According to HSEsol, a neutral hydrogen interstitial defect (H_i) in ordered Hf0.8Zr0.2C (space group I4/mmm) (50-atom simulation cell) has an electronic density of states near the Fermi level (within about 0.4 eV) of 0.092 states/eV per atom.
At the HSE06 level, a neutral zirconium-on-tantalum antisite defect (ZrTa) (site 2 of 2) in ZrTa3C4 (space group I4/mmm) (40-atom simulation cell) shows an electronic density of states near the Fermi level (within about 0.4 eV) of 0.239 states/eV per atom.
According to N12, a neutral nitrogen-on-aluminum antisite defect (NAl) (next to 4 C) in AlNbCN (space group P3m1) (36-atom simulation cell) has an electronic density of states near the Fermi level (within about 0.4 eV) of 0.195 states/eV per atom.
According to r²SCAN+SOC, a neutral gallium-on-lanthanum antisite defect (GaLa) in LaCu2GaGe (space group I4mm) (25-atom simulation cell) has an electronic density of states near the Fermi level (within about 0.4 eV) of 0.365 states/eV per atom.
At the HSE06 level, K substituting for Ba in BaTa4O6 (space group P4/mmm) (1 in 4) shows an electronic density of states near the Fermi level (within about 0.4 eV) of 0.135 states/eV per atom.
According to r²SCAN, mercury at the silver position (HgAg) in Mg3La4Ag (space group P4/mmm) (substitution level 1/4) has an electronic density of states near the Fermi level (within about 0.4 eV) of 0.999 states/eV per atom.
At the r²SCAN+rVV10 level, Bi substituting for Ti (site 3 of 3) in Hf2ZrTi3N6 (space group Cm) (11.1% Bi) shows an electronic density of states near the Fermi level (within about 0.4 eV) of 0.346 states/eV per atom.
According to HSE06, neutral interstitial copper (Cu_i) in RuCu3Al6 (space group P3m1) (40-atom simulation cell) has an electronic density of states near the Fermi level (within about 0.4 eV) of 0.162 states/eV per atom.
According to r²SCAN, PtCu3Al4 (space group Im-3m) has an electronic density of states near the Fermi level (within about 0.4 eV) of 0.203 states/eV per atom.
According to r²SCAN+SOC, indium at the silver position (InAg) in MgY3Ag4 (space group P4/mmm) (substitution level 1/16) has an electronic density of states near the Fermi level (within about 0.4 eV) of 0.654 states/eV per atom.
At the r²SCAN level, the neutral zirconium vacancy (VZr) (site 2 of 2) in MgZr6Sn (space group P-6m2) (24-atom simulation cell) shows an electronic density of states near the Fermi level (within about 0.4 eV) of 0.929 states/eV per atom.
At the HSE06 level, the neutral nickel vacancy (VNi) in Ir3Ni (space group P4/mmm) (32-atom simulation cell) shows an electronic density of states near the Fermi level (within about 0.4 eV) of 0.673 states/eV per atom.
At the PBEsol level, the neutral indium vacancy (VIn) (12-fold site) in Y3AgIn5 (space group P31m) (27-atom simulation cell) shows an electronic density of states near the Fermi level (within about 0.4 eV) of 0.449 states/eV per atom.
At the OFR2 level, MnBiO4 (space group Cmmm) shows an electronic density of states near the Fermi level (within about 0.4 eV) of 0.248 states/eV per atom, a spin polarization near the Fermi level of 21.23 % and a largest atomic spin magnetic moment of 3.107 Bohr magnetons.
According to r²SCAN, LaRu2Ga2B (space group P4/mmm) has an electronic density of states near the Fermi level (within about 0.4 eV) of 0.317 states/eV per atom.
According to LDA, Ga substituting for B in AlB2-type MgB2 (space group P6/mmm) (1 in 48) has an electronic density of states near the Fermi level (within about 0.4 eV) of 0.225 states/eV per atom.
According to OFR2, TaRuPt2 (space group P4/mmm) has an electronic density of states near the Fermi level (within about 0.4 eV) of 0.535 states/eV per atom.
At the BEEF-vdW level, SnGe (space group P-4m2) shows an electronic density of states near the Fermi level (within about 0.4 eV) of 0.160 states/eV per atom.
At the PBEsol level, a neutral tin-on-titanium antisite defect (Sn_Ti) in TiV2Sn (space group P4_2/mmc) (32-atom simulation cell) shows an electronic density of states near the Fermi level (within about 0.4 eV) of 1.181 states/eV per atom.
According to optB88-vdW, CrB-type NbB has an electronic density of states near the Fermi level (within about 0.4 eV) of 0.248 states/eV per atom.
At the AM05 level, Ru3Ir2 (space group P-6m2) shows an electronic density of states near the Fermi level (within about 0.4 eV) of 0.902 states/eV per atom.
At the PBEsol level, a neutral lanthanum-on-copper antisite defect (LaCu) in LaPt3Cu2 (space group P6/mmm) (36-atom simulation cell) shows an electronic density of states near the Fermi level (within about 0.4 eV) of 0.477 states/eV per atom.
According to rMS-RPBEl, LaZrNi8B2 (space group P6/mmm) has an electronic density of states near the Fermi level (within about 0.4 eV) of 0.593 states/eV per atom.
At the vdW-DF3-opt2 level, Ag3Cu2 (space group R-3m) shows an electronic density of states near the Fermi level (within about 0.4 eV) of 0.286 states/eV per atom.